Computed values

We ran r2SCAN+rVV10 on orthorhombic C₂H₆KN₄O₄P (Fdd2) and found that its rms displacement at 298 K (P, a) is 0.115 Å, its rms displacement at 298 K (P, b) is 0.104 Å, its rms displacement at 298 K (P, c) is 0.113 Å, its rms displacement at 298 K (O, a) is 0.138 Å, its rms displacement at 298 K (O, b) is 0.127 Å and its rms displacement at 298 K (O, c) is 0.148 Å.